## B2AsN [#115]
HSE results
calculated band gap: 0.6 eV